r2SCAN+rVV10 predicts that a Hf1 Se3(10-3) slab (space group P21/m) has a surface energy of 0.3 J/m2.

DFT-r2SCAN gives a Hf3 Sn1(010) slab (space group Cmcm) a surface energy of 1.6 J/m2.